First-principles data

Q: What does BEEF-vdW give for TiAuB in Cmcm, No. 63?
A: The formation energy is -0.6 eV/atom.

Task: estimate the PBEsol result for Sn5SSe3Te in R3m.
Answer: formation energy -0.4 eV/atom

Q: What does PBEsol give for La2MnCo3Ge4 in C222, No. 21 (remark: doubtful)?
A: The formation energy is -0.6 eV/atom.

Task: estimate the WC result for AgTlSiSe4 in I-4, No. 82.
Answer: formation energy -0.3 eV/atom

Q: What does r²SCAN give for Ba3La3AlGa2Si3 in C2, No. 5?
A: The formation energy is -0.6 eV/atom.

Task: estimate the LDA result for Zn5S2Te3 in Imm2, No. 44 (remark: doubtful: it includes the strain energy of another functional's geometry).
Answer: formation energy -0.5 eV/atom

Task: estimate the r²SCAN result for SrCdO2 in R-3m, No. 166.
Answer: formation energy -2.1 eV/atom

Task: estimate the RPA@r2SCAN result for Nb2VRh in P4/mmm, No. 123.
Answer: formation energy -0.2 eV/atom

Task: estimate the PBEsol result for ZrPtZn2 in Cmcm, No. 63.
Answer: formation energy -0.6 eV/atom

Task: estimate the LDA result for YZrSnC in P-3m1, No. 164.
Answer: formation energy -0.7 eV/atom

Q: What does PET-MAD-S 1.6 (machine-learned potential) give for Ba2Al4Si3Ge in P-4m2, No. 115?
A: The formation energy is -0.3 eV/atom.

Q: What does HSE06 give for LiNbO3-type ZnGeO3 in R3c (remark: doubtful: it includes the strain energy of another functional's geometry)?
A: The formation energy is -1.6 eV/atom.

Q: What does optB88-vdW give for AgZn2Ga in R3m, No. 160 (remark: doubtful: it includes the strain energy of another functional's geometry)?
A: The formation energy is 0.0 eV/atom.

Q: What does PBEsol give for InB3SbAs3 in Pm, No. 6?
A: The formation energy is 0.2 eV/atom.

Task: estimate the PBEsol result for Zr3Ga in Pm-3n, No. 223.
Answer: formation energy -0.3 eV/atom

Task: estimate the revTPSS result for NbPd2Pt in P4/mmm.
Answer: formation energy -0.4 eV/atom